rev-vdW-DF2//r²SCAN+rVV10 run on amorphous SiO2 with 4.1 OH/nm², reaction O-H* + Hf(MeCp)2Me(OMe) → O-Hf(MeCp)2Me* + MeOH (Hf(MeCp)2Me(OMe) = methoxo(methyl)bis(methylcyclopentadienyl)hafnium) at a full inhibitor layer of acetic acid (bound by AcOH + OH* → C2H3O2* + H2O; 3.4 per nm²), less one molecule per cell,, 1.45 nm² supercell (remark: not checked against measurements; one patch of a glass that a learned potential made; the slab has a lower form) finished: transition-state energy (relative to the separated reactants) = -0.07 eV, activation barrier (from the adsorbed state) = 0.91 eV, shift of the transition-state energy by the inhibitor (inhibited less uninhibited surface, each at its best site) = 0.66 eV, reaction energy (from the separated reactants to the adsorbed products) = -0.25 eV, reaction energy (from the separated reactants to the separated products) = -0.40 eV
r²SCAN+rVV10 run on Ru(0001) (clean surface), reaction Ru(dmbd)(CO)3 → C9H9O3Ru* + H* (by C-H scission; Ru(dmbd)(CO)3 = tricarbonyl(2,3-dimethylbutadiene)ruthenium) at a full inhibitor layer of bis(dimethylamino)dimethylsilane (bound by SiMe2(NMe2)2 → SiC6H17N2* + ½ H2; 1.9 per nm²), 1.57 nm² supercell (remark: not checked against measurements; an unconfirmed saddle; the inhibitors move aside, over an unknown barrier) finished: transition-state energy (relative to the separated reactants) = 0.73 eV, activation barrier (from the adsorbed state) = 1.28 eV, shift of the transition-state energy by the inhibitor (inhibited less uninhibited surface, each at its best site) = 4.59 eV
ωB97M-V//r²SCAN+rVV10 run on NH2/NH-terminated β-Si3N4(0001) (6.0 NH2 nm⁻², 6.0 NH nm⁻²), reaction Hf-N-H* + TaCl5 → Hf-N-TaCl4* + HCl (next cycle's ligand exchange; following N-H* + HfCl4 → N-HfCl3* + HCl and then N-HfCl3* + NH3 → N-HfCl2(NH2)* + HCl and then N-HfCl2(NH2)* + NH3 → N-HfCl(NH2)2* + HCl and then N-HfCl(NH2)2* + NH3 → N-Hf(NH2)3* + HCl; the grafted Hf is bonded to one N and two NH2 of the surface), 1.50 nm² surface cell (remark: r2SCAN+rVV10 missed its lab check on barriers; a higher saddle may lie on the way) finished: transition-state energy (relative to the separated reactants) = -2.01 eV, reverse barrier (from the adsorbed products) = 0.76 eV
rev-vdW-DF2//r²SCAN+rVV10 run on amorphous Al2O3 with 7.2 OH/nm², reaction O-H* + WF6 → O-WF5* + HF, 1.11 nm² supercell (remark: r2SCAN+rVV10 missed its lab check on barriers; a higher saddle may lie on the way; one patch of a glass that a learned potential made; other bonds change too; the slab has a lower form) finished: transition-state energy (relative to the separated reactants) = -0.47 eV
rev-vdW-DF2//r²SCAN+rVV10 run on W(110) (clean surface), reaction [C2H6N]* + HfCpCl3 → Cl* + [C2H6N]Hf(C5H5)Cl2 (HfCpCl3 = trichloro(cyclopentadienyl)hafnium) at a full inhibitor layer of bis(dimethylamino)dimethylsilane (bound by SiMe2(NMe2)2 → SiC4H12N* + C2H6N*; 1.3 per nm²), 1.48 nm² supercell (remark: not checked against measurements; a higher saddle may lie on the way; from a constrained structure, not a true saddle; the top may be a constrained point on the way into the layer) finished: transition-state energy (relative to the separated reactants) = 1.50 eV